Calculated properties

## single gas-phase pair of neutral H and Si atoms, lowest electronic state found, relative to the separate atoms
scalar-relativistic r²SCAN results
remark: not checked against measurements
E_int at R = 0.25 Å: 233.5 eV
E_int at R = 0.3 Å: 163.2 eV
E_int at R = 0.35 Å: 120.2 eV
E_int at R = 0.4 Å: 91.91 eV
E_int at R = 0.45 Å: 71.78 eV
E_int at R = 0.5 Å: 56.58 eV

## single gas-phase pair of neutral Sr and La atoms, lowest electronic state found, relative to the separate atoms
scalar-relativistic MP2 results
remark: not checked against measurements
E_int at R = 0.35 Å: 8273.1 eV
E_int at R = 0.4 Å: 5661.0 eV
E_int at R = 0.45 Å: 4050.8 eV
E_int at R = 0.6 Å: 1737.5 eV
E_int at R = 0.7 Å: 1020.5 eV
E_int at R = 0.8 Å: 622.6 eV

## single gas-phase pair of neutral B and Bi atoms, lowest electronic state found, relative to the separate atoms
scalar-relativistic LDA results
remark: not checked against measurements
E_int at R = 0.5 Å: 704.6 eV
E_int at R = 0.6 Å: 402.4 eV
E_int at R = 0.7 Å: 236.7 eV

## an isolated pair of neutral N and Tc atoms, lowest electronic state found, relative to the separate atoms
scalar-relativistic CCSD(T) results
remark: not checked against measurements
E_int at R = 0.7 Å: 196.0 eV
E_int at R = 0.8 Å: 107.0 eV
E_int at R = 0.9 Å: 57.55 eV
E_int at R = 1 Å: 29.99 eV
E_int at R = 1.1 Å: 14.14 eV
E_int at R = 1.2 Å: 5.003 eV

## single gas-phase pair of neutral Ga and Br atoms, lowest electronic state found, relative to the separate atoms
scalar-relativistic r²SCAN results
remark: not checked against measurements
E_int at R = 0.25 Å: 10987.3 eV
E_int at R = 0.3 Å: 7163.3 eV
E_int at R = 0.35 Å: 4748.1 eV
E_int at R = 0.4 Å: 3301.3 eV
E_int at R = 0.45 Å: 2369.8 eV
E_int at R = 0.5 Å: 1724.2 eV

## an isolated pair of neutral As and Ag atoms, lowest electronic state found, relative to the separate atoms
scalar-relativistic LDA results
remark: not checked against measurements; the basis may hold a barely bound electron too tightly
E_int at R = 0.35 Å: 6363.5 eV

## an isolated pair of neutral Zn atoms, lowest electronic state found, relative to the separate atoms
scalar-relativistic LDA results
remark: not checked against measurements
E_int at R = 0.25 Å: 9287.3 eV
E_int at R = 0.3 Å: 6064.1 eV
E_int at R = 0.35 Å: 4097.8 eV
E_int at R = 0.4 Å: 2756.7 eV
E_int at R = 0.45 Å: 1915.6 eV
E_int at R = 0.5 Å: 1377.8 eV

## single gas-phase pair of neutral Cr and Nb atoms, lowest electronic state found, relative to the separate atoms
scalar-relativistic ωB97M-V results
remark: not checked against measurements
E_int at R = 1.2 Å: 30.73 eV
E_int at R = 1.3 Å: 16.22 eV
E_int at R = 1.4 Å: 7.820 eV
E_int at R = 1.5 Å: 3.324 eV
E_int at R = 1.6 Å: 1.283 eV
E_int at R = 1.8 Å: -0.613 eV

## single gas-phase pair of neutral Ge and In atoms, lowest electronic state found, relative to the separate atoms
scalar-relativistic ωB97M-V results
remark: not checked against measurements
E_int at R = 1.4 Å: 28.60 eV
E_int at R = 1.5 Å: 18.43 eV
E_int at R = 1.6 Å: 11.74 eV
E_int at R = 1.8 Å: 4.272 eV
E_int at R = 2 Å: 0.892 eV
E_int at R = 2.2 Å: -0.960 eV

## single gas-phase pair of neutral Be and Cl atoms, lowest electronic state found, relative to the separate atoms
scalar-relativistic CCSD(T) results
remark: not checked against measurements
E_int at R = 0.3 Å: 770.5 eV
E_int at R = 0.35 Å: 541.6 eV
E_int at R = 0.4 Å: 388.7 eV
E_int at R = 0.45 Å: 285.0 eV
E_int at R = 0.5 Å: 214.0 eV
E_int at R = 0.6 Å: 129.5 eV

## single gas-phase pair of neutral Ni and Rh atoms, lowest electronic state found, relative to the separate atoms
scalar-relativistic r²SCAN results
remark: not checked against measurements
E_int at R = 1.3 Å: 24.93 eV
E_int at R = 1.4 Å: 14.15 eV
E_int at R = 1.5 Å: 7.374 eV
E_int at R = 1.6 Å: 3.117 eV
E_int at R = 1.8 Å: -0.935 eV
E_int at R = 2 Å: -2.127 eV

## single gas-phase pair of neutral N and La atoms, lowest electronic state found, relative to the separate atoms
scalar-relativistic ωB97M-V results
remark: not checked against measurements
E_int at R = 0.5 Å: 776.6 eV
E_int at R = 0.6 Å: 440.9 eV
E_int at R = 0.7 Å: 266.8 eV
E_int at R = 0.8 Å: 165.7 eV
E_int at R = 0.9 Å: 100.6 eV
E_int at R = 1 Å: 57.85 eV

## an isolated pair of neutral Kr and Zr atoms, lowest electronic state found, relative to the separate atoms
scalar-relativistic CCSD(T) results
remark: not checked against measurements
E_int at R = 0.4 Å: 4238.0 eV
E_int at R = 0.45 Å: 3089.3 eV
E_int at R = 0.5 Å: 2251.6 eV
E_int at R = 0.6 Å: 1207.6 eV
E_int at R = 0.7 Å: 709.6 eV
E_int at R = 0.8 Å: 448.2 eV

## single gas-phase pair of neutral Nb and Mo atoms, lowest electronic state found, relative to the separate atoms
scalar-relativistic PBE0 results
remark: not checked against measurements
E_int at R = 0.7 Å: 840.4 eV
E_int at R = 0.8 Å: 508.4 eV
E_int at R = 0.9 Å: 302.6 eV
E_int at R = 1 Å: 178.9 eV
E_int at R = 1.1 Å: 105.4 eV
E_int at R = 1.2 Å: 61.21 eV

## single gas-phase pair of neutral Fe and Br atoms, lowest electronic state found, relative to the separate atoms
scalar-relativistic r²SCAN results
remark: not checked against measurements
E_int at R = 1.2 Å: 40.82 eV
E_int at R = 1.3 Å: 24.81 eV
E_int at R = 1.4 Å: 14.50 eV
E_int at R = 1.5 Å: 7.765 eV
E_int at R = 1.6 Å: 3.366 eV
E_int at R = 1.8 Å: -1.265 eV

## single gas-phase pair of neutral Ge and Os atoms, lowest electronic state found, relative to the separate atoms
scalar-relativistic Hartree-Fock results
remark: not checked against measurements
E_int at R = 0.8 Å: 486.1 eV
E_int at R = 0.9 Å: 297.5 eV